DFT results

6R-tantalum diselenide, Mn_Ta center (site 2 of 2), sublattice concentration 1/8 / r²SCAN+rVV10 / density of states within about 0.4 eV of the Fermi level: 0.413 states/eV per atom / spin polarisation near the Fermi level: -11.45 % / net spin moment of the cell: 2.864 μB / largest spin moment on one atom: 3.637 μB
orthorhombic Mg2RhIn3 [Pmma] / AM05 / density of states within about 0.4 eV of the Fermi level: 0.347 states/eV per atom
orthorhombic Sc4SnGeN [Cmcm] / r²SCAN+D3(BJ) / density of states within about 0.4 eV of the Fermi level: 0.647 states/eV per atom / energy of mixing from Sc4Sn2N and Sc4Ge2N in the I4/mmm structure: 17.91 meV/atom
tetragonal ordered CaIn0.5Ga0.5N [P4mm] / DFT (PBEsol) / density of states within about 0.4 eV of the Fermi level: 0.108 states/eV per atom
tetragonal ordered CdSn0.5Si0.5As2 [I-42m], V_Si^0 center, calculated in a cell of 32 atoms / r2SCAN meta-GGA / density of states within about 0.4 eV of the Fermi level: 0.340 states/eV per atom
monoclinic ordered Sn0.125Si0.875 [P2_1/m], Al_Sn center, x_Al = 25% / SOGGA11 / density of states within about 0.4 eV of the Fermi level: 0.125 states/eV per atom
monoclinic PdNi7Ge4 [Pm] / DFT (PBEsol) / density of states within about 0.4 eV of the Fermi level: 0.466 states/eV per atom
tetragonal Ti2RhPtCuAgAl2 [I-4] / DFT-LDA / density of states within about 0.4 eV of the Fermi level: 0.588 states/eV per atom